Simulation summary

silver(I) oxide [R$\bar{3}$m, #166]
functional: vdW-DF-cx
remark: doubtful: it includes the strain energy of another functional's geometry
heat of formation: -0.07 eV atom⁻¹
observed: Ag2O (Pn-3m): formation enthalpy = -31.1 kJ/mol (298.15 K)

scheelite strontium tungstate [I4$_{1}$/a, #88], [001]–[100] shear strain: +1.5%
functional: evGW0@PBEsol
calculated smallest valence-to-conduction band gap at the same k-point: 7.094 eV

GaPt$_{2}$Hg$_{2}$ [C2/c, #15]
functional: PET-OMat-S (machine-learned potential)
compression modulus: 71 GPa

PrPd2In [Fm-3m]
functional: r²SCAN
remark: doubtful: the run may have ended in a false, metastable or unconverged electronic or spin state
V/N: 20.4 A^3/atom

double perovskite PtZnLa$_{2}$O$_{6}$
functional: HSE06
calculated E$_{g}$: 3.38 eV

KrF$_{3}$ [P2$_{1}$/c, #14]
functional: HSE06+D3
mass density: 3.303 g/cm3
average distance from each atom to its closest neighbor: 1.859 Å
cell parameter a: 6.445 Å
lattice parameter b: 7.150 Å
cell length c: 6.146 Å
β angle of the conventional unit cell: 90.70 °

AgAlF$_{6}$ [R$\bar{3}$, #148], -2% strain applied along the [0001] axis
functional: r²SCAN
V/N: 11.7 A^3/atom

PtHfS$_{3}$Te [P3m1, #156]
functional: TPSS
median of the optical transition energies: 2.813 eV

Ti$_{5}$CN$_{4}$ [R$\bar{3}$m, #166]
functional: MACE-MPA-0 (machine-learned potential)
V/N: 9.7 A^3/atom

MnGe$_{3}$SSe$_{3}$ [Cm, #8]
functional: r²SCAN
remark: not the ground state
heat of formation: -0.33 eV atom⁻¹

Ti2AlC [R3m]
functional: SevenNet-l3i5 (machine-learned potential)
heat of formation: -0.74 eV atom⁻¹

Al$_{2}$InAsSb$_{2}$ [Cm, #8]
functional: r²SCAN
heat of formation: -0.33 eV atom⁻¹

Cd3Zn2Se3Te2 [Cm]
functional: GGA-PBEsol
harmonic mean of the directional hole effective masses: 0.160 m_0

CuGaSi2O6 [R3]
functional: r²SCAN
V/N: 8.9 A^3/atom

disodium oxide [Pnma, #62]
functional: GGA-PBEsol
arithmetic mean of the Voigt and Reuss shear moduli: 20.39 GPa
Young's modulus (Voigt–Reuss–Hill average): 53.15 GPa
VRH Poisson's ratio: 0.303
isotropic aggregate V$_{P}$: 5.269 km s⁻¹
shear sound speed (polycrystalline): 2.800 km s⁻¹

Rb2TiClBr5 [I4mm]
functional: HSE06
heat of formation: -1.73 eV atom⁻¹